formula, symmetry, functional, result
titanium cobalt antimonide, P-62m, r2SCAN, ΔH_f -0.3 eV/atom
KZr3N4, R-3m, r2SCAN, calculated density 5.60 g/cm³; energy relative to competing phases 17 meV atom⁻¹; E_coh 6.26 eV/atom; Fermi-level density of states 0.18 per eV per atom